Calculated properties

Compound	Symmetry	Method	Result	lab value
thallium(I) sulfide (Tl2S)	P31m	r2SCAN+rVV10	ρ_calc 8.43 g cm⁻³; formation energy with respect to competing phases -84 meV atom⁻¹; atomization energy per atom 3.01 eV atom⁻¹	Tl2S (R-3): cohesive energy 2.52 eV per atom (heats of formation); Tl2S (carlinite, R-3): density 8.1 g/cm³
ScIr32In15B32	C2/m	r2SCAN	ρ_calc 13.62 g cm⁻³; formation energy with respect to competing phases 32 meV atom⁻¹; atomization energy per atom 6.06 eV atom⁻¹; N(EF) 0.30 per eV per atom	-
LaIr3Al2	P6/mmm	r2SCAN	ρ_calc 12.16 g cm⁻³; formation energy with respect to competing phases 41 meV atom⁻¹; atomization energy per atom 6.33 eV atom⁻¹; N(EF) 0.58 per eV per atom	-
TiTe3	P21/m	optB86b-vdW	ρ_calc 6.66 g cm⁻³; formation energy with respect to competing phases 24 meV atom⁻¹; N(EF) 0.39 per eV per atom	-
strontium chromium molybdenum oxide Sr8Cr7MoO32	P1	r2SCAN	ρ_calc 4.00 g cm⁻³; formation energy with respect to competing phases 8 meV atom⁻¹; atomization energy per atom 5.39 eV atom⁻¹	-
Ca2Pt7InAs3	I-4m2	r2SCAN	ρ_calc 12.40 g cm⁻³; formation energy with respect to competing phases -2 meV atom⁻¹; atomization energy per atom 5.02 eV atom⁻¹; N(EF) 0.33 per eV per atom	-
calcium indium phosphide Ca3InP3	Pnma	r2SCAN+rVV10	ρ_calc 3.27 g cm⁻³; formation energy with respect to competing phases -13 meV atom⁻¹; atomization energy per atom 4.02 eV atom⁻¹	density 3.25 g/cm³ (orthorhombic, X-ray density)
LiTl3O2	C2/m	r2SCAN	ρ_calc 8.06 g cm⁻³; formation energy with respect to competing phases 117 meV atom⁻¹; atomization energy per atom 3.12 eV atom⁻¹	-
iron vanadium selenide Fe2VSe3	P2_1/m	r2SCAN+rVV10	ρ_calc 5.47 g cm⁻³; formation energy with respect to competing phases 43 meV atom⁻¹; atomization energy per atom 4.38 eV atom⁻¹	-
neodymium molybdenum oxide Nd2Mo4O15	P-1	HSE06	ρ_calc 4.52 g cm⁻³; formation energy with respect to competing phases -1 meV atom⁻¹	-
tungsten iron boride WFe2B4	Immm	r2SCAN	ρ_calc 9.61 g cm⁻³; formation energy with respect to competing phases 56 meV atom⁻¹; atomization energy per atom 6.26 eV atom⁻¹; N(EF) 0.30 per eV per atom	-
Cu2MgGeTe4	I-42m	r2SCAN+rVV10	ρ_calc 5.44 g cm⁻³; formation energy with respect to competing phases 31 meV atom⁻¹; atomization energy per atom 3.33 eV atom⁻¹	-
ReB26N27	Cm	r2SCAN+rVV10	ρ_calc 2.93 g cm⁻³; formation energy with respect to competing phases 96 meV atom⁻¹; atomization energy per atom 6.85 eV atom⁻¹	-
scandium hafnium nitride Sc5HfN4	C2/m	r2SCAN	ρ_calc 5.46 g cm⁻³; formation energy with respect to competing phases 55 meV atom⁻¹; atomization energy per atom 6.27 eV atom⁻¹; N(EF) 0.33 per eV per atom	-
Rb2Ag2HfS4	C222	r2SCAN+rVV10	ρ_calc 4.77 g cm⁻³; formation energy with respect to competing phases 14 meV atom⁻¹; atomization energy per atom 4.19 eV atom⁻¹	-
manganese palladium arsenide MnPdAs	P-62m	r2SCAN	ρ_calc 8.10 g cm⁻³; formation energy with respect to competing phases 30 meV atom⁻¹; atomization energy per atom 3.83 eV atom⁻¹; N(EF) 0.29 per eV per atom	-
Fe-Ir compound Fe3Ir5	Cmmm	r2SCAN	ρ_calc 17.25 g cm⁻³; formation energy with respect to competing phases 42 meV atom⁻¹; atomization energy per atom 6.32 eV atom⁻¹; N(EF) 0.82 per eV per atom	-
ZnSc11W12O48	P1	r2SCANh	ρ_calc 7.10 g cm⁻³; formation energy with respect to competing phases 35 meV atom⁻¹	-
ordered HgSe0.25S0.75	P3_121	r2SCAN	ρ_calc 7.78 g cm⁻³; formation energy with respect to competing phases 4 meV atom⁻¹; atomization energy per atom 1.90 eV atom⁻¹	-
yttrium carbide Y3C	Immm	r2SCAN+D4	ρ_calc 4.48 g cm⁻³; formation energy with respect to competing phases 51 meV atom⁻¹; N(EF) 0.65 per eV per atom	-
Co-Ni-Sn compound Co8Ni23Sn	P4/mmm	r2SCAN	ρ_calc 9.22 g cm⁻³; formation energy with respect to competing phases 62 meV atom⁻¹; atomization energy per atom 4.60 eV atom⁻¹; N(EF) 1.14 per eV per atom	-
NaNb6Te6Se2	P-3	r2SCAN+rVV10	ρ_calc 7.30 g cm⁻³; formation energy with respect to competing phases 23 meV atom⁻¹; atomization energy per atom 4.84 eV atom⁻¹; N(EF) 0.29 per eV per atom	-
Cu2ZnSiTe2S2	C2	r2SCAN+rVV10	ρ_calc 5.19 g cm⁻³; formation energy with respect to competing phases 50 meV atom⁻¹; atomization energy per atom 3.64 eV atom⁻¹	-
cerium copper antimonide Ce3Cu3Sb4	I-43d	r2SCAN	ρ_calc 7.73 g cm⁻³; formation energy with respect to competing phases -7 meV atom⁻¹; atomization energy per atom 4.26 eV atom⁻¹	-
gallium aluminum oxide Ga4Al2O9	P-3c1	r2SCAN	ρ_calc 5.69 g cm⁻³; formation energy with respect to competing phases 19 meV atom⁻¹; atomization energy per atom 5.39 eV atom⁻¹	-
Tl2SnSeS2	C2/m	r2SCAN	ρ_calc 6.34 g cm⁻³; formation energy with respect to competing phases 16 meV atom⁻¹; atomization energy per atom 3.12 eV atom⁻¹	-
Bi(N3)3	R-3	r2SCAN+rVV10	ρ_calc 4.09 g cm⁻³; formation energy with respect to competing phases 577 meV atom⁻¹; atomization energy per atom 4.04 eV atom⁻¹	-
NiP4O11	P-1	r2SCAN+U	ρ_calc 3.04 g cm⁻³; formation energy with respect to competing phases 6 meV atom⁻¹	-
monoclinic germanium phosphide	-	r2SCAN+rVV10	ρ_calc 4.02 g cm⁻³; formation energy with respect to competing phases -13 meV atom⁻¹; atomization energy per atom 3.82 eV atom⁻¹	GeP (tetragonal high-pressure phase (distorted NaCl), quenched, I4mm): density 4.9 g/cm³ (X-ray density)
iridium germanide Ir3Ge	I4/mcm	r2SCAN	ρ_calc 18.88 g cm⁻³; formation energy with respect to competing phases 70 meV atom⁻¹; atomization energy per atom 6.39 eV atom⁻¹; N(EF) 0.58 per eV per atom	-
PdSiSe3	C2/m	r2SCAN	ρ_calc 4.82 g cm⁻³; formation energy with respect to competing phases -5 meV atom⁻¹; atomization energy per atom 3.75 eV atom⁻¹	-
CsAuSnTe3	C2/m	r2SCAN+rVV10	ρ_calc 5.90 g cm⁻³; formation energy with respect to competing phases 15 meV atom⁻¹; atomization energy per atom 3.07 eV atom⁻¹	-